Within binary-encounter-Bethe (BEB) theory on Hartree-Fock orbitals with an ωB97M-V threshold, gaseous AlH3(PH3) (name: trihydrido(phosphine)aluminium) (remark: not checked against measurements) is found to have a σ_ion (total, electron impact, 12 eV) of 0.710 Å², a σ_ion (total, electron impact, 15 eV) of 2.18 Å², a σ_ion (total, electron impact, 20 eV) of 4.69 Å², a σ_ion (total, electron impact, 30 eV) of 7.69 Å², a σ_ion (total, electron impact, 50 eV) of 9.38 Å² and a σ_ion (total, electron impact, 70 eV) of 9.30 Å².
Within binary-encounter-Bethe (BEB) theory on Hartree-Fock orbitals with an ωB97M-V threshold, gaseous CH2(SiH3)2 (name: 1,3-disilapropane) (remark: not checked against measurements) is found to have a σ_ion (total, electron impact, 12 eV) of 0.130 Å², a σ_ion (total, electron impact, 15 eV) of 1.40 Å², a σ_ion (total, electron impact, 20 eV) of 4.21 Å², a σ_ion (total, electron impact, 30 eV) of 8.16 Å², a σ_ion (total, electron impact, 50 eV) of 10.8 Å² and a σ_ion (total, electron impact, 70 eV) of 11.1 Å².
Within binary-encounter-Bethe (BEB) theory on Hartree-Fock orbitals with an ωB97M-V threshold, gaseous LaCl3(PH3) (name: trichloro(phosphine)lanthanum) (remark: not checked against measurements; Hartree-Fock's electronic state may differ from DFT's) is found to have a σ_ion (total, electron impact, 12 eV) of 0.473 Å², a σ_ion (total, electron impact, 15 eV) of 3.40 Å², a σ_ion (total, electron impact, 20 eV) of 8.24 Å², a σ_ion (total, electron impact, 30 eV) of 14.1 Å², a σ_ion (total, electron impact, 50 eV) of 18.6 Å² and a σ_ion (total, electron impact, 70 eV) of 19.2 Å².
gaseous CrO2Cl (name: chlorodioxochromium) was studied in binary-encounter-Bethe (BEB) theory on Hartree-Fock orbitals with an ωB97M-V threshold (remark: not checked against measurements; its ionization threshold is unsure; Hartree-Fock's electronic state may differ from DFT's), where its σ_ion (total, electron impact, 12 eV) equals 0.0397 Å², its σ_ion (total, electron impact, 15 eV) equals 0.621 Å², its σ_ion (total, electron impact, 20 eV) equals 2.12 Å², its σ_ion (total, electron impact, 30 eV) equals 4.62 Å², its σ_ion (total, electron impact, 50 eV) equals 6.98 Å² and its σ_ion (total, electron impact, 70 eV) equals 7.74 Å².
Within binary-encounter-Bethe (BEB) theory on Hartree-Fock orbitals with an ωB97M-V threshold, gaseous ScFCl2 (name: dichlorofluoroscandium) (remark: not checked against measurements; Hartree-Fock's electronic state may differ from DFT's) is found to have a σ_ion (total, electron impact, 12 eV) of 0.0169 Å², a σ_ion (total, electron impact, 15 eV) of 1.00 Å², a σ_ion (total, electron impact, 20 eV) of 3.38 Å², a σ_ion (total, electron impact, 30 eV) of 6.58 Å², a σ_ion (total, electron impact, 50 eV) of 9.21 Å² and a σ_ion (total, electron impact, 70 eV) of 9.88 Å².
Within binary-encounter-Bethe (BEB) theory on Hartree-Fock orbitals with an ωB97M-V threshold, gaseous SiH3(vinyl) (name: vinylsilane) (remark: not checked against measurements) is found to have a σ_ion (total, electron impact, 12 eV) of 0.244 Å², a σ_ion (total, electron impact, 15 eV) of 1.24 Å², a σ_ion (total, electron impact, 20 eV) of 3.33 Å², a σ_ion (total, electron impact, 30 eV) of 6.39 Å², a σ_ion (total, electron impact, 50 eV) of 8.65 Å² and a σ_ion (total, electron impact, 70 eV) of 8.97 Å².
Within binary-encounter-Bethe (BEB) theory on Hartree-Fock orbitals with an ωB97M-V threshold, gaseous TeO2F (name: fluorodioxotellurium) (remark: not checked against measurements) is found to have a σ_ion (total, electron impact, 12 eV) of 0.0338 Å², a σ_ion (total, electron impact, 15 eV) of 0.363 Å², a σ_ion (total, electron impact, 20 eV) of 1.47 Å², a σ_ion (total, electron impact, 30 eV) of 3.66 Å², a σ_ion (total, electron impact, 50 eV) of 5.87 Å² and a σ_ion (total, electron impact, 70 eV) of 6.69 Å².
gaseous B(CF3) (name: (trifluoromethyl)boron) was studied in binary-encounter-Bethe (BEB) theory on Hartree-Fock orbitals with an ωB97M-V threshold (remark: not checked against measurements), where its σ_ion (total, electron impact, 12 eV) equals 0.199 Å², its σ_ion (total, electron impact, 15 eV) equals 0.563 Å², its σ_ion (total, electron impact, 20 eV) equals 1.17 Å², its σ_ion (total, electron impact, 30 eV) equals 2.86 Å², its σ_ion (total, electron impact, 50 eV) equals 4.81 Å² and its σ_ion (total, electron impact, 70 eV) equals 5.61 Å².